r2SCAN+rVV10 predicts that KLiN (I4/mmm) (spin-restricted) has a mass per unit volume of 2.42 g/cc and an atomization energy per atom of 2.38 eV atom⁻¹.
r2SCAN predicts that CaSnN2 (I-42d) (spin-restricted) has a ΔEf of -0.56 eV atom⁻¹.
r2SCAN+rVV10 predicts that NaOH·3H2O (Cm) has a cell volume per atom of 7.5 A^3/atom.
r2SCAN+rVV10 gives Ga(OH)F2 (Cc) a cell volume per atom of 9.0 A^3/atom.
r2SCAN+U gives NiCoAlO4 (P4_122) a maximum local moment m_max of 1.69 μ_B, a magnetization of 0.00 T and an E(lowest non-FM order) − E(FM) of -3 meV per magnetic atom.
r2SCAN predicts that K3InIr2O9 (P-3m1) has a ΔEf of -1.27 eV atom⁻¹.
r2SCAN gives K3Cr(O2)4 (I-42m) (remark: the magnetic order is undecided) a maximum local moment m_max of 1.05 μ_B, a magnetization of 0.07 T and an E(lowest non-FM order) − E(FM) of 0.0 meV per magnetic atom.
r2SCAN gives ordered BSe0.2S0.8 (C2/m) a mass per unit volume of 2.88 g/cc, an energy above the convex hull of competing phases of 17 meV/atom and an atomization energy per atom of 4.94 eV atom⁻¹.